Task: estimate the r2SCAN-D4//ωB97X-D3(BJ) result for the gas-phase formation of SiCl(CH3)2(OCH3) and CH4 from SiCl(CH3)3 and CH3OH by protonolysis (remark: the same calculation in ωB97M-V missed its lab check on activation energies).
Answer: enthalpic barrier at 298 K from infinitely separated reactants along the singlet reaction path 145.4 kJ/mol

Q: What does PBE0-D3(BJ) give for the gas-phase reaction CH3CHCCCH2 → CH3CCCCH + H2 (remark: the same calculation in ωB97M-V missed its lab check on main-group barriers)?
A: The activation enthalpy of an individual reaction step at 298 K is 338.5 kJ/mol and the S(TS) − S(reactants) at 298 K and 1 bar, single step is -5 J/(mol K).

Q: What does ωB97M-V//PBE0-D3(BJ) give for the gas-phase reaction SiH2(NHtBu)2 + H2O → SiH(NHtBu)2(OH) + H2 (remark: not checked against measurements; the barrier from the reactants' complex may be much higher)?
A: The one-step enthalpic barrier at 298 K, measured from the isolated reactants is 119.2 kJ/mol, the Gibbs free energy of activation at 298 K and 1 bar (one step, relative to separated reactants) is 167 kJ/mol, the Gibbs free energy of activation at 500 K and 1 bar (one step, relative to separated reactants) is 200 kJ/mol and the Gibbs free energy of activation at 700 K and 1 bar (one step, relative to separated reactants) is 233 kJ/mol.

Task: estimate the PBE0-D3(BJ) result for the gas-phase reaction SiCl3OCH(CH3)2 → CH3CHCH2 + SiCl3OH (remark: the same calculation in ωB97M-V missed its lab check on main-group barriers).
Answer: activation enthalpy of an individual reaction step at 298 K 215.7 kJ/mol and S(TS) − S(reactants) at 298 K and 1 bar, single step 11 J/(mol K)

Q: What does ωB97M(2)//ωB97M-V give for the gas-phase reaction Ag(OtBu) → Ag(OH) + Me2C=CH2 (remark: not checked against measurements; the program warned about an electronic state)?
A: The single-step barrier height in enthalpy at 298 K is 223.4 kJ/mol.

Q: What does PW6B95-D3(BJ)//ωB97X-D3(BJ) give for the gas-phase reaction Si(OCH3)3(CH2CH2CH3) + HOSiH2OSiH2OH → Si(OCH3)2(CH2CH2CH3)(OSiH2OSiH2OH) + CH3OH (path: proton relay through the neighboring OH; second reactant: a molecular model of a pair of neighbouring silanols; surface modeled: silica) (remark: not checked against measurements; the direct proton transfer may be lower)?
A: The enthalpic barrier at 298 K from infinitely separated reactants along the singlet reaction path is 71.2 kJ/mol.

Task: estimate the PBE0-D3(BJ) result for the gas-phase reaction SnMe3Et → SnHMe3 + C2H4 (remark: not checked against measurements).
Answer: single-step barrier height in enthalpy at 298 K 322.4 kJ/mol and molar entropy of activation for one step at 298 K and 1 bar -10 J/(mol K)

Q: What does PBE0-D3(BJ)//ωB97X-D3(BJ) give for the gas-phase silylation Mo(N(CH3)2)4 + SiH4 → Mo(N(CH3)2)3(SiH3) + HN(CH3)2 (remark: not checked against measurements)?
A: The H(TS) − H(separated reactants) at 298 K on the triplet (S = 1) surface is 119.9 kJ/mol.